formula; symmetry; system; theory; remark; result
YBiO2F2; P-4m2, tetragonal; neutral yttrium vacancy (VY), 24-atom simulation cell, with respect to the elemental phases; vdW-DF2; doubtful: it includes the strain energy of another functional's geometry; formation enthalpy 11.4 eV
hcp Ag; P63/mmc; Nb substituting for Ag, 2.78% Nb; DFT (r2SCAN); doubtful: the differences between the cells may be largely numerical noise or rounding; volumetric strain based on volume per atom 0.164 %
TaNbWRu; F-43m, cubic; (1 1 0) surface, 4.5 Å thick; DFT-PBEsol; -; surface energy per unit area 2.9 J m-2
CaAgGe2; Pnma, orthorhombic; (0 1 0) surface, 10.8 Å thick; hybrid DFT (HSE06); -; calculated band-gap energy 0.0 eV
TiMoVO6; P42nm, tetragonal; (1 0 0) surface, 7.0 Å thick; hybrid DFT (HSE06); -; net magnetization 0.3 μB per atom
MgMnHfSe4; Imma, orthorhombic; manganese-site bismuth (BiMn), 1 out of 4; DFT (r2SCAN); -; "a 7.967 Å; unit cell dimension b 7.801 Å; lattice constant c 11.32 Å; average distance from the dopant site to its 6 nearest neighbors 2.889 Å; volumetric strain based on volume per atom 2.179 %"
La2In; Pnma, orthorhombic; (0 0 1) surface, 9.8 Å thick; TM; -; density of states within about 0.2 eV of the Fermi energy 1.276 states/eV per atom
TiPd2In; P63/mmc, hexagonal; (10-10) surface, 3.8 Å thick; hybrid DFT (HSE06); -; density of states within about 0.2 eV of the Fermi energy 0.775 states/eV per atom
KNbO3; P4mm, tetragonal; potassium-site sodium (NaK), 1 out of 8; hybrid DFT (HSE06); -; substitution energy E_sub 0.1 eV
AuSe6Br2; P-1; neutral Se-on-Br antisite, 27-atom cell, from the pure elements; DFT (LDA); doubtful: it includes the strain energy of another functional's geometry; formation enthalpy 1.2 eV
K2SiAs2; Ibam, orthorhombic; neutral interstitial neon atom (Ne(i)), 30-site supercell; hybrid DFT (HSE06); -; "calculated widest gap in the density of states around E_F 1.739 eV; calculated energy of the lowest unoccupied state relative to the highest occupied state 1.739 eV"
SiBi4Te7; P-3m1; Sb substituting for Bi (site 1 of 2), 1 in 16; hybrid DFT (HSE06); doubtful: it includes the strain energy of another functional's geometry; substitution energy E_sub 0.3 eV
V12AuSi3; Pmmm, orthorhombic; vanadium-site iron (Fe(V)) (site 4 of 5), 1 out of 24; hybrid DFT (HSE06); -; density of states within about 0.4 eV of the Fermi energy 0.737 states/eV per atom
TiMo2; -; (110)-oriented film, with a thickness of about 11 Å; HSE12s+SOC; -; workfunction 4.6 eV
ScNbO4; Pnc2, orthorhombic; niobium-site germanium (GeNb), 1 out of 8; DFT (r2SCAN); -; "a 5.090 Å; unit cell dimension b 4.809 Å; lattice constant c 5.668 Å; average distance from the dopant site to its 4 nearest neighbors 1.839 Å; volumetric strain based on volume per atom -1.012 %"
Pd8CuGe2; Immm, orthorhombic; -; DFT (r2SCAN); -; density of states within about 0.4 eV of the Fermi energy 0.470 states/eV per atom
HgAlSCl; P3m1, trigonal; -; MACE-MPA-0 (machine-learned potential); -; bulk modulus K 18 GPa
Rh2NiIn3; P-3m1, trigonal; (10-10) surface, 3.9 Å thick; DFT (r2SCAN); doubtful; density of states within about 0.2 eV of the Fermi energy 0.408 states/eV per atom
Mo2V2S7Se; P1, triclinic; sulfur-site phosphorus (P(S)) (site 1 of 7), 1 out of 14; r2SCAN+D3(BJ)-ATM; -; density of states within about 0.4 eV of the Fermi energy 0.424 states/eV per atom
Cs6BiSbTe6; R3m, rhombohedral; -; hybrid DFT (HSE06); -; "crystallographic density D_x 4.481 g/cm3; mean nearest-neighbour (NN) spacing 3.246 Å; a 12.48 Å; lattice constant c 15.61 Å; mean separation ⟨d⟩ between antimony and its 3 closest neighbors 2.777 Å; mean separation ⟨d⟩ between bismuth and its 3 closest neighbors 2.862 Å"
Ba2AuSe; Pmmn, orthorhombic; (1 0 0) surface, 9.1 Å thick; PET-OMat-S (machine-learned potential); -; surface energy per unit area 0.4 J m-2
Zn2Sn2PBiSb2; C2, monoclinic; -; WC; -; calculated band-gap energy 0.0 eV
SiGe; Pnnm, orthorhombic; -; hybrid DFT (HSE06); -; calculated minimum vertical band gap 1.287 eV
Sn7GeTe8; Cm; -; rev-vdW-DF2; -; "crystallographic density D_x 6.314 g/cm3; mean nearest-neighbour (NN) spacing 2.933 Å; a 9.280 Å; unit cell dimension b 8.923 Å; lattice constant c 12.22 Å; conventional unit-cell parameter β 90.28 °"